{"formula": "wurtzite Al0.67Sc0.33N(0001) thin-film capacitor with its top and bottom Pt(111) electrodes shorted together", "case": "8 cation planes thick, ordered alloy with zigzag chains of the rarer cation, at +2% biaxial strain, fcc Pt strained to fit the film, abrupt single-domain model", "xc": "LDA on r2SCAN+rVV10 geometries", "remark": "not checked against measurements", "internal electric field along the film normal (positive along the polarization) [MV/cm]": 0.5}
{"formula": "shorted metal-ferroelectric-metal structure of Pca2_1 Hf0.5Zr0.5O2(111) with Ru(0001) as top and bottom electrodes", "case": "6 cation layers, ordered alloy, hcp Ru strained to match the film, abrupt interfaces, single domain, P referenced to cubic fluorite, 1/2 extra N per outermost cation at the top interface, P pointing toward that interface", "xc": "TASK on r2SCAN+rVV10 geometries", "remark": "not checked against measurements", "internal electric field along the film normal (positive along the polarization) [MV/cm]": 2.2}